Q: What does hybrid DFT (HSE06) give for Nb_Hf in dihafnium silicide (Hf₂Si) (space group I4/mcm) (substitution level 1/16)?
A: The DOS within ~0.4 eV of E_F is 0.297 states/eV per atom.

Task: estimate the GW (G0W0 from r²SCAN) result for As_Sb (q = 0) (site 2 of 3) in Al₅As₂Sb₃ (space group R3m) (calculated in a cell of 40 atoms).
Answer: calculated widest gap in the density of states around E_F 1.395 eV and calculated highest occupied to lowest unoccupied eigenvalue gap 1.395 eV

Q: What does hybrid DFT (HSE06) give for Zn substituting for Ga in LaPt4CuGa2 (space group R-3m) (1 in 8)?
A: The ΔE_sub is 0.60 eV.

Q: What does MS1 give for the (100) surface of AgIn₂PSe₂ (space group I4̄m2) (slab thickness = 8.4 Å)?
A: The ionization potential (IP) is 4.53 eV.